DFT results

[PET-OMAD-S (machine-learned potential)] AuCuIn8 (C222), (010) surface, 18.3 Å film: specific surface energy = 0.48 J/m2
[DFT (LDA)] zinc-blende ZnSe (F-43m), (110) surface, 18.3 Å film (remark: doubtful: it includes the strain energy of another functional's geometry): specific surface energy = 0.51 J/m2; vs expt.: surface energy 0.6 J/m² ((110) face, fracture energy, fracture experiments)
[AM05] ferroelectric orthorhombic hafnium dioxide, (100) slab, 10.4 Å film (remark: doubtful: it includes the strain energy of another functional's geometry): specific surface energy = 1.51 J/m2
[DFT (PBEsol)] orthorhombic Ge3Si2C (#44), (100) slab, 5.4 Å film: specific surface energy = 0.94 J/m2
[DFT (PBEsol)] orthorhombic Pb3S2Se (#71), (001) slab, 19.0 Å film: specific surface energy = 0.49 J/m2
[DFT (r2SCAN)] fcc copper, (111) slab, 8.4 Å film (remark: doubtful: it includes the strain energy of another functional's geometry): specific surface energy = 1.52 J/m2; vs expt.: Cu (Fm-3m): mean surface energy 1.725 J/m²
[DFT (PBE)] orthorhombic MgZnO2 (#65), (100) slab, 3.9 Å film (remark: doubtful: it includes the strain energy of another functional's geometry): specific surface energy = 3.03 J/m2
[DFT (r2SCAN)] Ga3PAs2 (Imm2), (010) surface, 17.8 Å film: specific surface energy = 0.73 J/m2
[DFT (PBEsol)] hexagonal titanium monoaluminide (#187), (11-20) slab, 5.7 Å film: specific surface energy = 1.65 J/m2
[PET-OMat-S (machine-learned potential)] Pt2Mo-type VNi2 (Immm), (010) surface, 8.8 Å film: specific surface energy = 2.81 J/m2
[SevenNet-0 (machine-learned potential)] rhombohedral TiAlO3 (#148), (11-20) slab, 7.4 Å film: specific surface energy = 1.21 J/m2
[DFT (PBEsol)] orthorhombic MnFeNi2 (#47), (110) slab, 4.0 Å film (remark: not the ground state): specific surface energy = 2.37 J/m2
[DFT (r2SCAN)] TiTa2N3 (I4/mmm), (001) surface, 6.5 Å film (remark: doubtful: it includes the strain energy of another functional's geometry): specific surface energy = 1.24 J/m2
[DFT (PBE)] tetragonal BeZnO2 (#122), (110) slab, 4.6 Å film: specific surface energy = 1.05 J/m2
[DFT (r2SCAN)] TaN (P-6m2), (11-20) surface, 4.4 Å film (remark: doubtful: it includes the strain energy of another functional's geometry): specific surface energy = 3.54 J/m2
[DFT (PBEsol)] dhcp palladium, (0001) slab, 11.3 Å film: specific surface energy = 1.65 J/m2; vs expt.: Pd (fcc, Fm-3m): mean surface energy 2.1 J/m²